* tetragonal Al3Ru2 (I4/mmm, no. 139), zinc diffusion by exchange with a vacancy, Al-site substitutional–vacancy pair, vacancy also on the Al site: DFT (r2SCAN) (remark: not checked against measurements) binding energy of the solute–vacancy pair (positive values mean binding) 0.01 eV
* VN (P-6m2), Os migration by the vacancy mechanism, on V's site, paired with a vacancy of V: RPBE on r2SCAN geometries (remark: not checked against measurements) binding energy of the solute–vacancy pair (positive values mean binding) 0.57 eV
* hexagonal CMo (P-6m2, no. 187), bismuth diffusion by exchange with a vacancy, C-site substitutional–vacancy pair, vacancy also on the C site: DFT (r2SCAN) (remark: not checked against measurements) binding energy of the solute–vacancy pair (positive values mean binding) 0.49 eV
* hexagonal NbSi2 (P6222, no. 180), antimony diffusion by exchange with a vacancy, Si-site substitutional–vacancy pair, vacancy also on the Si site: PBEsol on r2SCAN geometries (remark: not checked against measurements) binding energy of the solute–vacancy pair (positive values mean binding) 0.65 eV